Crystal, Space group, Case, Functional, Remark, Computed Eg [eV]
Mg₃Y₄Co₂ intermetallic, "P2/m, #10", "ε_[100] = -1.5%, uniaxial", DFT-HSE06, -, 0.00
molybdenum hexafluoride, "P3̄1m, #162", external pressure of 0.5 GPa, DFT (LDA), -, 4.13
magnesium nickel telluride (MgNi₂Te₃), "P6₃22, #182", -0.8% biaxial strain parallel to (0001), SCAN, -, 0.00
gallium arsenate, "P2₁/c, #14", -, rSCAN, -, 1.80
WCrCo, Imma, -, DFT-PBEsol, -, 0.00
InGaSTe, P3m1, -, r²SCAN+rVV10, -, 0.00
W3Pb, Pm-3n, +0.5% biaxial strain in the (111) plane, DFT-PBEsol, -, 0.00
nickel cadmium phosphide (Ni₅CdP), "P4/mmm, #123", -, HSE12s+SOC, -, 0.00
copper germanium telluride, "Cm, #8", -, HSE12, -, 0.00
Lu2In2SeS5, Cm, -, B1WC, -, 1.59
Ag₂HgS₂Se₂Sn, "Amm2, #38", -, r²SCAN+D3(BJ), doubtful: the gap is so narrow that the bands may be crossed or inverted, 0.03
Mo₂Se₄TaTe₂, "P3m1, #156", -, vdW-DF, -, 0.00